Computed values

DFT-LDA gives a Zn_Al center (next to 2 Co and 6 Ru) in Al₃CoRu₂ [Fmmm, No. 69] (substitution level 1/12) a D(E) averaged from about 0.4 eV below to about 0.4 eV above EF of 0.786 states/eV per atom. r2SCAN+SOC gives a neutral V_Ga center (site 2 of 6) in Ga₆N₅As [Cm, No. 8] (24-atom simulation cell) (remark: doubtful: a label or description may not fit the structure that was computed) a D(E) averaged from about 0.4 eV below to about 0.4 eV above EF of 0.192 states/eV per atom. vdW-DF2 predicts that Cu₇Ni₅ [Pmm2, No. 25] has a D(E) averaged from about 0.4 eV below to about 0.4 eV above EF of 1.014 states/eV per atom. AM05 predicts that Co substituting for Mn in MnIr4Ga3 [I4/mmm] (1 in 4) has a D(E) averaged from about 0.4 eV below to about 0.4 eV above EF of 0.417 states/eV per atom, a degree of spin polarisation around EF of 9.64 %, a net μ_spin per cell of 15.92 Bohr magnetons and a highest spin magnetic moment among all atomic sites of 3.568 Bohr magnetons. GGA-PBEsol gives a neutral Sc-on-Cu antisite in Sc2ZrNiCu2Al3 [Amm2] (36-atom cell) a D(E) averaged from about 0.4 eV below to about 0.4 eV above EF of 0.710 states/eV per atom. HSE gives a neutral V_Pd center (site 4 of 4) in In₂Pd₉Sb [P4/mmm, No. 123] (24-atom simulation cell) a D(E) averaged from about 0.4 eV below to about 0.4 eV above EF of 0.339 states/eV per atom. GGA-PBEsol gives a neutral V_Ni center in NiRh₂Ti [P4/mmm, No. 123] (32-atom simulation cell) a D(E) averaged from about 0.4 eV below to about 0.4 eV above EF of 0.949 states/eV per atom. r²SCAN predicts that a neutral Au_Mg center in CuAuMg₄ [I422, No. 97] (48-atom simulation cell) has a D(E) averaged from about 0.4 eV below to about 0.4 eV above EF of 0.339 states/eV per atom.